Computed values

Ru4CuGa5 in P4/mmm by r2SCAN => elastic stiffness constant C33 306.1 GPa, elastic stiffness constant C44 95.02 GPa, Poisson's ratio from the Hill-averaged bulk and shear moduli 0.310, longitudinal sound velocity vl (polycrystalline) 5.584 km/s, polycrystalline shear wave velocity 2.932 km/s, elastic Debye temperature θD 410.6 K
nickel dioxide (NiO2) in P63mc, No. 186 by rVV10 => elastic stiffness constant C33 52.59 GPa, elastic stiffness constant C44 10.98 GPa, Poisson's ratio from the Hill-averaged bulk and shear moduli 0.264
Ba2CN2H2 in P-3m1 by HSE06 => elastic stiffness constant C33 69.18 GPa, elastic stiffness constant C44 5.28 GPa, Poisson's ratio from the Hill-averaged bulk and shear moduli 0.367, longitudinal sound velocity vl (polycrystalline) 3.870 km/s, polycrystalline shear wave velocity 1.774 km/s, elastic Debye temperature θD 217.4 K
Ba4SbO6 in R-3c by PBEsol => elastic stiffness constant C33 168.1 GPa, elastic stiffness constant C44 32.13 GPa, Poisson's ratio from the Hill-averaged bulk and shear moduli 0.308, longitudinal sound velocity vl (polycrystalline) 4.436 km/s, polycrystalline shear wave velocity 2.336 km/s, elastic Debye temperature θD 296.1 K
Li2SiWO6 in R3, No. 146 by r2SCAN => elastic stiffness constant C33 143.1 GPa, elastic stiffness constant C44 25.25 GPa, Poisson's ratio from the Hill-averaged bulk and shear moduli 0.291, longitudinal sound velocity vl (polycrystalline) 5.720 km/s, polycrystalline shear wave velocity 3.106 km/s, elastic Debye temperature θD 484.2 K
BaMgTe2 in P4/mmm, No. 123 by r2SCAN => elastic stiffness constant C33 79.21 GPa, elastic stiffness constant C44 13.54 GPa, Poisson's ratio from the Hill-averaged bulk and shear moduli 0.264, longitudinal sound velocity vl (polycrystalline) 3.629 km/s, polycrystalline shear wave velocity 2.056 km/s, elastic Debye temperature θD 204.8 K
ScIr2Ga4 in R-3m, No. 166 by HSE06 => elastic stiffness constant C33 259.9 GPa, elastic stiffness constant C44 39.72 GPa, Poisson's ratio from the Hill-averaged bulk and shear moduli 0.351, longitudinal sound velocity vl (polycrystalline) 4.654 km/s, polycrystalline shear wave velocity 2.230 km/s, elastic Debye temperature θD 296.1 K
SiSe2 in P-3m1, on the lattice of SiS2 by r2SCAN+D3(BJ) => elastic stiffness constant C33 106.8 GPa, elastic stiffness constant C44 19.40 GPa, Poisson's ratio from the Hill-averaged bulk and shear moduli 0.277